DFT results

When the reaction Ru(EtCp)2 → C14H17Ru* + H* (by C-H scission; Ru(EtCp)2 = bis(ethylcyclopentadienyl)ruthenium) at a full inhibitor layer of iodoethane (bound by EtI → C2H4* + I* + ½ H2; 2.5 per nm²), less one molecule per cell, on bare (0001) face of ruthenium (supercell area of 1.57 nm²) is calculated with r2SCAN+rVV10 (remark: not checked against measurements), the apparent barrier (transition state vs. separated reactants) is -1.12 eV, the activation energy E<sub>a</sub> referenced to the adsorbed state is 0.23 eV, the ΔE‡ shift of the TS level by the inhibitor (inhibited − uninhibited, best site on each) is 1.18 eV and the adsorbed-product state energy with respect to the isolated reactants is -1.94 eV.
We ran optB88-vdW//r2SCAN+rVV10 on the reaction Ru(PhEt)(Et-chd) → Ru(PhEt)* + Et-chd* (Ru(PhEt)(Et-chd) = (1-ethyl-1,4-cyclohexadiene)(ethylbenzene)ruthenium) at a full inhibitor layer of pyridine (bound by pyridine → C5H4N* + ½ H2; 4.5 per nm²), less one molecule per cell, on clean TiN(100) (supercell area of 1.78 nm²) (remark: not checked against measurements; from a constrained structure, not a true saddle) and found that its apparent barrier (transition state vs. separated reactants) is 3.55 eV and its ΔE‡ shift of the TS level by the inhibitor (inhibited − uninhibited, best site on each) is 3.57 eV.
When the reaction Ru(tmm)(CO)3 → Ru(tmm)(CO)2* + CO (Ru(tmm)(CO)3 = tricarbonyl(trimethylenemethane)ruthenium) at a full inhibitor layer of butyltrihydroxysilane (bound by Si(nBu)(OH)3 → SiC4H11O3* + H*; 2.8 per nm²) on SiOCH model surface of methylated a-SiO<sub>2</sub> (2.8 Si-CH<sub>3</sub>/nm², 1.4 OH/nm²) (supercell area of 1.45 nm²) is calculated with ωB97M-V//r2SCAN+rVV10 (remark: not checked against measurements; a surface atom is drawn up, over an unknown barrier; an unconfirmed saddle; one patch of a glass that a learned potential made; the slab may have a lower form), the apparent barrier (transition state vs. separated reactants) is 1.14 eV, the activation energy E<sub>a</sub> referenced to the adsorbed state is 1.81 eV and the ΔE‡ shift of the TS level by the inhibitor (inhibited − uninhibited, best site on each) is 0.02 eV.
We ran r2SCAN+rVV10 on the reaction O-H* + MoO2Cl2 → O-MoO2Cl* + HCl at a full inhibitor layer of 2,2,6,6-tetramethyl-3,5-heptanedione (enol) (bound by Hthd + OH* → C11H19O2* + H2O; 1.8 per nm²), less one molecule per cell, on amorphous Al2O3 with 7.2 OH per nm² (1.11 nm² cell) (remark: not checked against measurements; one patch of a glass that a learned potential made; the slab has a lower form) and found that its apparent barrier (transition state vs. separated reactants) is -0.99 eV, its activation energy E<sub>a</sub> referenced to the adsorbed state is 0.67 eV, its adsorbed-product state energy with respect to the isolated reactants is -1.30 eV and its overall energy change of reaction from isolated reactants to isolated products is -0.86 eV.
We ran optB88-vdW//r2SCAN+rVV10 on the reaction [C5H7O2]* + Ru(EtCp)(dmpd) → dmpd* + [C5H7O2]Ru(EtCp) (Ru(EtCp)(dmpd) = (2,4-dimethylpentadienyl)(ethylcyclopentadienyl)ruthenium) at a full inhibitor layer of acetylacetone (enol) (bound by Hacac + NH2* → C5H7O2* + NH3; 3.4 per nm²) on NH<sub>2</sub>/NH-terminated amorphous Si<sub>3</sub>N<sub>4</sub> (4.3 NH<sub>2</sub>/nm², 4.3 NH/nm²) (supercell area of 1.16 nm²) (remark: not checked against measurements; a structure isn't fully relaxed; from a constrained structure, not a true saddle; its edge-sharing tetrahedra may be unusually reactive; one patch of a glass that a learned potential made; the slab has a lower form) and found that its apparent barrier (transition state vs. separated reactants) is 7.17 eV and its activation energy E<sub>a</sub> referenced to the adsorbed state is 8.11 eV.
When the reaction O-[C5H13O2Si]* + MoO2Cl2 → O-MoOCl2(O[C5H13O2Si])* at a full inhibitor layer of trimethoxy(propyl)silane (bound by Si(nPr)(OMe)3 + H* → SiC5H13O2* + CH4O; 1.6 per nm²) on amorphous Ta<sub>2</sub>O<sub>5</sub> surface with an OH density of 4.7 nm⁻² (supercell area of 1.27 nm²) is calculated with optB88-vdW//r2SCAN+rVV10 (remark: not checked against measurements; one patch of a glass that a learned potential made; the slab has a lower form), the apparent barrier (transition state vs. separated reactants) is 0.38 eV, the activation energy E<sub>a</sub> referenced to the adsorbed state is 1.36 eV and the adsorbed-product state energy with respect to the isolated reactants is -0.80 eV.
We ran ωB97M-V//r2SCAN+rVV10 on the reaction C6H11O* + H2 → C6H12O + H* at a full inhibitor layer of 3-hexyne (bound by hexyne + H* → C6H11*; 2.7 per nm²) on amorphous TiO<sub>2</sub> surface with an OH density of 4.1 nm⁻² (supercell area of 1.46 nm²) (remark: r2SCAN+rVV10 missed its lab check on layers' densities and losses; one patch of a glass that a learned potential made) and found that its apparent barrier (transition state vs. separated reactants) is 1.51 eV, its adsorbed-product state energy with respect to the isolated reactants is 1.01 eV, its overall energy change of reaction from isolated reactants to isolated products is 1.98 eV and its by-product desorption energy is 0.97 eV.
When the reaction HfCp(NMe2)3 → Hf(C5H5)(NMe2)2* + NMe2* (HfCp(NMe2)3 = (cyclopentadienyl)tris(dimethylamido)hafnium) at a full inhibitor layer of benzotriazole (bound by benzotriazole → C6H4N3* + ½ H2; 4.7 per nm²) on bare (111) face of copper (supercell area of 1.48 nm²) is calculated with optB88-vdW//r2SCAN+rVV10 (remark: not checked against measurements; a surface atom is drawn up, over an unknown barrier; from a constrained structure, not a true saddle), the apparent barrier (transition state vs. separated reactants) is 2.65 eV, the activation energy E<sub>a</sub> referenced to the adsorbed state is 3.48 eV and the ΔE‡ shift of the TS level by the inhibitor (inhibited − uninhibited, best site on each) is 3.05 eV.
When the reaction [C5H9O2]* + Hf(NMe2)4 → NMe2* + [C5H9O2]Hf(NMe2)3* (Hf(NMe2)4 = tetrakis(dimethylamido)hafnium) at a full inhibitor layer of pivalic acid (bound by tBuCOOH + OH* → C5H9O2* + H2O; 3.3 per nm²) on amorphous HfO<sub>2</sub> surface with an OH density of 6.7 nm⁻² (supercell area of 1.19 nm²) is calculated with r2SCAN+rVV10 (remark: not checked against measurements; a higher saddle may lie on the way; an unconfirmed saddle; one patch of a glass that a learned potential made), the apparent barrier (transition state vs. separated reactants) is 1.14 eV and the activation energy E<sub>a</sub> referenced to the adsorbed state is 1.77 eV.
We ran HSE06-D3(BJ)//r2SCAN+rVV10 on the reaction O-H* + MoCl5 → O-MoCl4* + HCl on Cu2O(100) with 5.6 bridging OH per nm² (a model of copper's native oxide) (1.43 nm² cell) (remark: r2SCAN+rVV10 missed its lab check on barriers; a lower path may exist; its electronic state is in doubt) and found that its apparent barrier (transition state vs. separated reactants) is -2.00 eV.
When the reaction Hf-O + H2O → Hf-OH + H-O of one molecule with one Hf-O bond in amorphous phase of HfSiO<sub>4</sub> (one typical bond, r = 2.07 Å, θ(Hf–O–Hf) = 98°/138° to it, nearest neighbors of attacked Hf: 6 O, of leaving O: 3 Hf) is calculated with PBE0-D3(BJ) on r2SCAN+rVV10 geometries (remark: barely checked against measurements; a learned potential made the glass; other bonds change too; probably about 0.2 eV too low, to judge by coupled cluster on molecules; the search is unsure in glasses with a metal; the attacked bond doesn't fully break), the relative TS energy ΔE<sub>TS</sub> (w.r.t. the gas-phase reactant and guest-free glass) is 0.29 eV.
We ran r2SCAN+rVV10 on the reaction O-H* + HfCp(NMe2)3 → O-Hf(C5H5)(NMe2)2* + HNMe2 (HfCp(NMe2)3 = (cyclopentadienyl)tris(dimethylamido)hafnium) on hydroxylated m-ZrO<sub>2</sub>(-111) with 4.5 × 10¹⁴ bridging OH/cm² (supercell area of 1.33 nm²) (remark: this method missed its lab check on barriers) and found that its apparent barrier (transition state vs. separated reactants) is -1.25 eV.
We ran r2SCAN+rVV10 on the reaction H2(g) + CH3* → H* + CH4(g) (exchange with a surface group; the molecule's H atom bonds to the surface group's C atom, and the rest of the molecule stays on the surface) at a surface Ga atom on otherwise clean (11-20)-oriented GaN surface (H on an adjacent N, 1.14 nm² surface cell) (remark: not checked against measurements) and found that its apparent activation energy (TS relative to the separated reactants) is 1.04 eV and its ΔE‡_rev (adsorbed products) is 1.14 eV.
When the reaction [C5H7O2]* + Mo(C6H6)2 → [C5H7O2]Mo(C6H6)* + C6H6 at a full inhibitor layer of acetylacetone (enol) (bound by Hacac → C5H7O2* + ½ H2; 3.3 per nm²), less one molecule per cell, on bare (110) face of molybdenum (supercell area of 1.54 nm²) is calculated with r2SCAN+rVV10 (remark: not checked against measurements; a structure isn't fully relaxed; from a constrained structure, not a true saddle; the constraint may raise the top), the apparent barrier (transition state vs. separated reactants) is 1.88 eV.
We ran rev-vdW-DF2//r2SCAN+rVV10 on the reaction HfI4 → HfI3* + I* at a full inhibitor layer of 3-hexyne (bound by hexyne → C6H9* + ½ H2; 3.4 per nm²), less one molecule per cell, on bare (110) face of tungsten (supercell area of 1.48 nm²) (remark: not checked against measurements; an unconfirmed saddle) and found that its apparent barrier (transition state vs. separated reactants) is -1.98 eV and its ΔE‡ shift of the TS level by the inhibitor (inhibited − uninhibited, best site on each) is 2.72 eV.
We ran rev-vdW-DF2 on r2SCAN+rVV10 geometries on the reaction Si-C + H2 → Si-H + H-C of one molecule with one Si-C bond in hydrogenated amorphous silicon carbonitride (SiCN:H) with 39% H (modelled as Si36N22C28H54) (at one 1.92 Å bond picked for a low transition state, with the attacked Si bonded to 2 N and 2 C, and the leaving C to 1 H and 3 Si at angles of 93°, 102° and 146° to the bond) (remark: barely checked against measurements; the glass is a bond-switching model; other bonds change too; probably about 0.2 eV too low, to judge by coupled cluster on molecules) and found that its relative TS energy ΔE<sub>TS</sub> (w.r.t. the gas-phase reactant and guest-free glass) is 1.82 eV and its barrier height from the molecule's lowest-energy configuration adjacent to the bond is 1.95 eV.
When the reaction [C5H6O2]H* + MoCl5 → [C5H6O2]MoCl4* + HCl at a full inhibitor layer of acetylacetone (enol) (bound by Hacac → C5H7O2* + ½ H2; 2.4 per nm²) on bare (111) face of platinum (supercell area of 1.67 nm²) is calculated with r2SCAN+rVV10 (remark: not checked against measurements), the apparent barrier (transition state vs. separated reactants) is -0.34 eV, the activation energy E<sub>a</sub> referenced to the adsorbed state is 0.83 eV, the adsorbed-product state energy with respect to the isolated reactants is -0.70 eV and the overall energy change of reaction from isolated reactants to isolated products is -0.23 eV.
When the reaction [C4H9S]* + HfCl4 → Cl* + [C4H9S]HfCl3 at a full inhibitor layer of butanethiol (bound by BuSH + OH* → C4H9S* + H2O; 5.7 per nm²) on OH-terminated wz-CoO(0001), 5.7 bridge-bonded OH per nm², a model for cobalt's native oxide (supercell area of 1.40 nm²) is calculated with rev-vdW-DF2//r2SCAN+rVV10 (remark: not checked against measurements; from a constrained structure, not a true saddle; this method nearly closes the oxide's gap), the apparent barrier (transition state vs. separated reactants) is 3.12 eV and the activation energy E<sub>a</sub> referenced to the adsorbed state is 3.39 eV.
We ran r2SCAN on r2SCAN+rVV10 geometries on the reaction Al-N + NH3 → Al-NH2 + H-N of one molecule with one Al-N bond in amorphous phase of AlN (single 2.06 Å bond chosen for low E<sub>TS</sub>, 5 N around the attacked Al and 4 Al around the leaving N, whose other bonds make 99°, 116° and 137° with this one) (remark: barely checked against measurements; a learned potential made the glass; other bonds change too; probably about 0.2 eV too low, to judge by coupled cluster on molecules; the search is unsure in glasses with a metal) and found that its relative TS energy ΔE<sub>TS</sub> (w.r.t. the gas-phase reactant and guest-free glass) is 0.91 eV.